Simulation summary

PBEsol run on La3CaSe4 (No. 65), neutral interstitial Se, 32-atom cell, from the pure elements finished: defect formation enthalpy ΔH_f = 1.0 eV
PBEsol run on RbK2Tl3I6 (C2/m) (remark: doubtful: it relaxed to a cell whose proportions differ from the given one's by over 8%) finished: hole effective mass m_h* harmonically averaged over directions = 1.111 m0, shear modulus (VRH average) = 6.20 GPa, VRH-averaged elastic modulus E = 16.29 GPa, highest zone-center phonon frequency of the computed cell = 104.5 1/cm, energy relative to the composition-weighted average of RbTlI2 and KTlI2 in their R-3m forms = 0.844 meV per atom, ν (Hill average) = 0.313
PET-OMAD-S (machine-learned potential) run on Sc2SbS (R3m) finished: shear modulus (VRH average) = 40.77 GPa, VRH-averaged elastic modulus E = 105.1 GPa, C11 = 117.4 GPa, C12 = 45.19 GPa, C13 = 76.83 GPa, C33 = 136.4 GPa
r²SCAN run on Pt5In3 (Pbam) finished: enthalpy of formation = -0.5 eV atom⁻¹
r²SCAN run on Zn2Sr (No. 191), Ga incorporated on the Zn sublattice, 1 in 24 finished: unit-cell edge length a = 4.486 Å, lattice constant c = 4.316 Å, ⟨d_NN⟩ (dopant site, 3-fold coordination) = 2.568 Å, relative variation of the volume per atom = 0.048 %
PBEsol run on (1 1 0)-oriented Ga4CuCo5 surface (No. 123), 8.0 Å film finished: E_vac − E_F = 4.9 eV
r²SCAN-L run on BaSrCu3O5 (Amm2) (remark: doubtful: it includes the strain energy of another functional's geometry) finished: energy relative to the composition-weighted average of Sr2Cu3O5 and Ba2Cu3O5 in their Cmmm forms = 12.68 meV per atom
HISS run on Sr2MgZn (P4/mmm), Li substituting for Zn, 10% Li finished: density of electronic states g(E) within roughly 0.4 eV on either side of the Fermi level = 0.709 states/eV per atom
PET-OMat-S (machine-learned potential) run on SnRhIrHf (No. 119), Zr incorporated on the Hf sublattice, 1 in 8 finished: substitution energy E_sub = 0.1 eV
TASK run on SnGeBi4Te8, Sb substituting for Bi (site 1 of 2) in a sheet, 25% Sb finished: ionization potential (IP) = 5.0 eV
HSE06 run on Al4Hf2ZrC6 (R3m) finished: density of electronic states g(E) within roughly 0.4 eV on either side of the Fermi level = 0.094 states/eV per atom
r²SCAN run on AgPt2, (11-20) slab, about 12 Å thick ({110} on the underlying cubic axes), with Au for the outermost Ag finished: E_vac − E_F = 5.2 eV
r²SCAN run on Mg2Cd4ZnSe7 (R3m), neutral Cd vacancy (site 2 of 4), 42-atom cell, from the pure elements finished: defect formation enthalpy ΔH_f = 4.0 eV
LDA run on Li2HfCl6 (R-3), sheet, 2 layers finished: calculated direct band gap = 4.029 eV
r²SCAN+SOC run on WNb2Si6 (No. 21), Al incorporated on the Si sublattice (next to 2 Nb, 9 Si and 3 W), 16.7% Al finished: density of electronic states g(E) within roughly 0.4 eV on either side of the Fermi level = 0.306 states/eV per atom
SevenNet-0 (machine-learned potential) run on K2TiF5 (Immm) finished: K_0 = 37 GPa
PBEsol run on (11-20)-oriented ZnHg2Te3 surface (No. 156), 6.7 Å film finished: ionization potential (IP) = 5.0 eV
LDA run on GeSSe (No. 25), free-standing 2D crystal, 2 layers (remark: doubtful: the smearing may have much effect on the result) finished: electron affinity = 4.4 eV
PET-OMAD-S (machine-learned potential) run on Sn2Au3Sb2 (No. 12), Pd incorporated on the Au sublattice (7-fold site), 1 in 12 finished: substitution energy E_sub = -0.6 eV
mBEEF run on ZrSHCl (No. 160), free-standing 2D crystal, 2 layers finished: calculated direct band gap = 1.258 eV
TASK run on (1 0 0)-oriented Na2FrSbS4 surface (No. 121), 7.3 Å film finished: ionization potential (IP) = 6.0 eV
PBEsol run on Ni2CuAl2 (R3m), (11-20) surface, 5.3 Å film finished: surface energy per unit area = 1.8 J/m²
HISS run on (1 0 0)-oriented Ga2Pd7Sc surface (No. 139), 8.0 Å film finished: calculated bandgap = 0.0 eV
HSEsol run on (1 0 0)-oriented ordered CdS0.5Te0.5 surface (No. 31), 13.1 Å film finished: calculated direct band gap = 2.090 eV
SevenNet-l3i5 (machine-learned potential) run on Mg2AlGa3O8 (R-3m) finished: atomic volume = 11 Å³ per atom
r²SCAN run on Ga3In3PAs5 (No. 6), neutral missing As atom (site 2 of 5), 24-atom cell, from the pure elements finished: defect formation enthalpy ΔH_f = 3.3 eV
PBEsol run on Heusler MnFe2Al (Fm-3m), Pt substituting for Al, 25% Pt (remark: not the ground state) finished: density of electronic states g(E) within roughly 0.4 eV on either side of the Fermi level = 1.344 states/eV per atom, spin polarisation in the vicinity of the Fermi level = 47.53 %, cell spin magnetic moment = 9.957 μ_B, highest spin magnetic moment among all atomic sites = 2.311 μ_B
r²SCAN run on CoZn3Te4O12 (No. 2) finished: net spin moment = 0.1 Bohr magnetons per atom
PET-OMat-S (machine-learned potential) run on Rh4CoFe3As8 (No. 8) finished: atomic volume = 15 Å³ per atom
r²SCAN+D3(BJ)-ATM run on AcLi2BS4 (No. 121) finished: enthalpy of formation = -1.6 eV atom⁻¹
HSE06+D3(BJ) run on niobium diselenide (No. 194), Ir incorporated on the Nb sublattice (site 2 of 2), 1 in 12 (remark: doubtful: it includes the strain energy of another functional's geometry) finished: substitution energy E_sub = 2.0 eV
HISS run on VTiO4 (No. 109) finished: highest spin magnetic moment among all atomic sites = 0.844 μ_B